{"compound": "sodium magnesium molybdenum oxide Na2Mg3Mo4O16", "space_group": "P1, triclinic", "method": "r2SCAN", "calculated density [g/cm³]": 3.53, "decomposition energy (negative if stable) [meV per atom]": -1, "cohesive energy [eV atom⁻¹]": 5.44}
{"compound": "ZrTa2N", "space_group": "I4/mmm", "system": "spin-orbit: if heavy", "method": "the Boltzmann equation for a metal (on r2SCAN's electron-phonon coupling, with PBEsol's spin-orbit correction)", "phonon-limited electrical resistivity at 300 K (r2SCAN, including any spin-orbit correction) [μΩ cm]": 23.92, "minimum over directions of the phonon-limited resistivity ρ at 300 K (r2SCAN, with SOC correction if any) [μΩ cm]": 21.06, "resistivity anisotropy ρ_max/ρ_min (r2SCAN, with any spin-orbit correction)": 1.56, "electronic mean free path ℓ at T = 300 K from r²SCAN, with any spin–orbit coupling correction included [nm]": 6.8, "r2SCAN Drude scattering time τ of electrons at 300 K, including any SOC correction [fs]": 12.0, "r2SCAN resistivity of a square wire of width 8 nm at 300 K, including any spin-orbit correction [μΩ cm]": 39.3}
{"compound": "InGeS3", "space_group": "P-31m", "system": "(0001) surface", "method": "r2SCAN+rVV10", "ionization energy [eV]": 6.50}
{"compound": "NaLi2La7Fe2O16", "space_group": "Cm", "method": "HSE06", "computed band gap Eg [eV]": 3.26}
{"compound": "SrSc2O2", "space_group": "I4/mmm", "system": "wavelength: 1550, thickness: 10", "method": "PBEsol", "CIELAB b*": 9, "CIELAB chroma": 10, "integrated solar absorptance A_sol of an optically flat surface [%]": 58, "luminous transmittance in daylight (10 nm film) [%]": 68, "spectral bandwidth of optical hyperbolicity [eV]": 0.00, "reflectance difference between polarizations at 1550 nm [points]": 32}
{"compound": "Ag2S2SeSn", "space_group": "Cmc21, orthorhombic", "method": "HSE06, on the structure from r2SCAN, of the electrons alone, at long wavelengths", "HSE06 birefringence": 0.158, "n_HSE06": 2.627}
{"compound": "tantalum indium carbide Ta8InC4", "space_group": "C2/m, monoclinic", "method": "r2SCAN", "ħω_p (r²SCAN) [eV]": 3.08, "300 K resistivity of 8-nm-wide square nanowires calculated with the r²SCAN functional [μΩ cm]": 52.5, "r2SCAN electron-phonon resistivity at 77 K in the Ziman approximation [μΩ cm]": 9.51, "τ_Drude (300 K, r2SCAN) [fs]": 8.4, "temperature coefficient of resistivity (TCR) due to electron-phonon scattering at 300 K [% per K]": 0.384, "resistivity anisotropy ρ_max/ρ_min (r2SCAN)": 2.34}
{"compound": "orthorhombic perovskite scandium aluminate", "method": "an optimally tuned hybrid", "computed band gap Eg [eV]": 7.63}
{"compound": "Ti3VC4", "space_group": "Cmmm", "method": "r2SCAN", "electrical resistivity due to phonon scattering at 300 K in the direction of highest conductivity, calculated with r²SCAN [μΩ cm]": 21.63, "resistivity anisotropy ρ_max/ρ_min (r2SCAN)": 1.29, "r2SCAN electron-phonon resistivity at 77 K in the Ziman approximation [μΩ cm]": 1.81, "r2SCAN phonon-limited TCR at 300 K [% per K]": 0.469, "τ_Drude (300 K, r2SCAN) [fs]": 9.1, "ħω_p (r²SCAN) [eV]": 4.65}
{"compound": "α-strontium metasilicate", "method": "r2SCAN", "lattice thermal conductivity along the a axis at 300 K from the Boltzmann transport equation with r2SCAN [W m-1 K-1]": 2.67, "b-axis lattice thermal conductivity at 300 K from the Boltzmann transport equation with r2SCAN [W m-1 K-1]": 2.66, "c-axis phonon thermal conductivity κph at T = 300 K (Boltzmann transport equation, r²SCAN meta-GGA) [W m-1 K-1]": 3.41, "phonon MFP at 50% of cumulative κL at 300 K from the Boltzmann transport equation with r2SCAN [nm]": 31.8, "directionally averaged lattice thermal conductivity κl at 300 K for a monoisotopic composition (Peierls–Boltzmann equation, r2SCAN) [W m-1 K-1]": 3.01, "four-phonon contribution to the total scattering rate of heat-carrying phonons at 300 K (BTE, r2SCAN) [%]": 7.3}
{"compound": "nickel platinum silicide NiPt3Si4", "space_group": "Pm, monoclinic", "method": "r2SCAN", "compression modulus [GPa]": 188}
{"compound": "YCu2ScTe4", "space_group": "P3m1", "system": "temperature: 300, bands: hse06, carriers: holes, doping: 19", "method": "phonons at Γ and the response to a field (r2SCAN+rVV10)", "zero-frequency dielectric constant ε(0) given to AMSET": 19.7, "effective polar optical phonon energy ħω_po [meV]": 23}